{"formula": "ordered In₀.₂₅Ga₀.₇₅Se", "sg": "P3m1", "case": "ε_biax = -0.5% in the (0001) plane", "xc": "PBE+D3(BJ)", "min. optical phonon freq. at Γ (imag. as negative) [cm-1]": 19.98}
{"formula": "Al4PAs3", "sg": "R3m", "xc": "PET-MAD-S 1.6 (machine-learned potential)", "min. optical phonon freq. at Γ (imag. as negative) [cm-1]": 61.60}
{"formula": "ClH₂LiO", "sg": "Cmcm", "case": "ε_biax = +0.75% in the (100) plane", "xc": "PET-OMat-S (machine-learned potential)", "min. optical phonon freq. at Γ (imag. as negative) [cm-1]": 56.43}
{"formula": "BNi", "sg": "P6₃/mmc", "xc": "GGA-PBE", "min. optical phonon freq. at Γ (imag. as negative) [cm-1]": 242.2}
{"formula": "OSZr", "sg": "F-43m", "xc": "CHGNet 0.3.0 (machine-learned potential)", "min. optical phonon freq. at Γ (imag. as negative) [cm-1]": -299.4}
{"formula": "ordered Sn₀.₅Si₀.₅O₂", "sg": "Cmmm", "case": "applied [100]–[001] shear of +1.8%", "xc": "rigid-ion Morse (force field)", "min. optical phonon freq. at Γ (imag. as negative) [cm-1]": -217.8}
{"formula": "B2 MgPd", "case": "[001] axis strained uniaxially by +1%", "xc": "r²SCAN", "min. optical phonon freq. at Γ (imag. as negative) [cm-1]": 244.7}
{"formula": "C₃Tl₄", "sg": "R-3m", "xc": "DFT-LDA", "min. optical phonon freq. at Γ (imag. as negative) [cm-1]": 32.44}
{"formula": "O₂Ti", "sg": "P2₁/c", "case": "fixed HfO₂ cell", "xc": "GGA-PBEsol", "remark": "doubtful: a control may not isolate what it is meant to, or may not be quite as described", "min. optical phonon freq. at Γ (imag. as negative) [cm-1]": 17.67}
{"formula": "C₂MoTi", "sg": "P4/mmm", "xc": "GGA-PBEsol", "min. optical phonon freq. at Γ (imag. as negative) [cm-1]": 237.5}
{"formula": "AlGaO₃", "sg": "R32", "xc": "MACE-MPA-0 (machine-learned potential)", "min. optical phonon freq. at Γ (imag. as negative) [cm-1]": 187.6}
{"formula": "ordered Si₀.₅Ge₀.₂₅Sn₀.₂₅", "sg": "P-4m2", "case": "ε_biax = -2% in the (001) plane", "xc": "PET-MAD-S 1.6 (machine-learned potential)", "min. optical phonon freq. at Γ (imag. as negative) [cm-1]": 83.90}
{"formula": "As₃Ga₂In₄Sb₃", "sg": "Cm", "xc": "PET-OMAD-S (machine-learned potential)", "min. optical phonon freq. at Γ (imag. as negative) [cm-1]": 35.31}
{"formula": "K2ClI", "sg": "R-3m", "xc": "MACE-MPA-0 (machine-learned potential)", "min. optical phonon freq. at Γ (imag. as negative) [cm-1]": 63.04}
{"formula": "PbNbO3", "sg": "I4/m", "xc": "SevenNet-l3i5 (machine-learned potential)", "remark": "doubtful: it relaxed to a cell whose proportions differ from the given one's by over 8%", "min. optical phonon freq. at Γ (imag. as negative) [cm-1]": 18.81}
{"formula": "Ag₃LiO₆Rh₂", "sg": "C2/m", "xc": "MACE-MPA-0 (machine-learned potential)", "min. optical phonon freq. at Γ (imag. as negative) [cm-1]": 80.83}